First-principles data

O vacancy with added H near the interface of SiO2 on the polar faces of 4H-SiC (model 3), d = 0.8 Å into a-SiO2 from interface 1, 4H-SiC(0001) Si face / a-SiO2 by TASK (remark: one site in one model; its depth differs with its charge; the same calculation in HSE06 missed its lab check) -> thermodynamic charge-state transition energy (+1/0) measured from the valence band top of 4H-SiC 1.45 eV, thermodynamic charge-state transition energy (0/-1) measured from the valence band top of 4H-SiC 2.67 eV